## hexagonal La2O3 [P-3m1], N on O's site next to N on O's site, charge -1, spin 1/2, on the O site with 6 La at a mean 2.73 Å and the O site with 4 La at a mean 2.39 Å, about Cs symmetry, nucleus: La with 2 N at 2.34 to 2.78 Å and 5 O at 2.37 to 2.83 Å, 2.78 Å from the atom with the most spin, mean of 2 alike
r2SCAN on HSE06 geometries results
remark: this charge is never the stable one; the isotropic part lacks core polarization
A_iso(¹³⁹La): -0.61 MHz
¹³⁹La dipolar hyperfine term A_dip (A∥ = A_iso + 2A_dip): 9.58 MHz

## HfO2 [Pca21], F on O's site next to La on Hf's site, charge -1, spin 1/2, on the O site with 3 Hf at a mean 2.10 Å, about C1 symmetry, nucleus: La with 7 O at 2.20 to 2.77 Å and 1 F at 2.47 Å, part of the defect, 3.82 Å from the atom with the most spin
DD-PBE0 on HSE06 geometries results
remark: hardly checked against measurements for such a metal; this charge is never the stable one; the electron may be partly the host's own; the isotropic part lacks core polarization
A_iso(¹³⁹La): 2.76 MHz
¹³⁹La dipolar hyperfine term A_dip (A∥ = A_iso + 2A_dip): 0.82 MHz